compound & functional & C-F distance in the transition state (breaking bond) [Å] & magnitude of the transition state's imaginary frequency (rigid slab) [cm-1] & net Bader charge on the adsorbate in the transition state [e] & zero-point correction to the forward barrier [eV] \\
\hline
dissociation of adsorbed CF$_{3}$C(O)CC(CF$_{3}$)O into adsorbed CF$_{2}$C(O)CC(CF$_{3}$)O and F on Rh(100) & rev-vdW-DF2 & 1.89 & 389 & -1.43 & -0.06 \\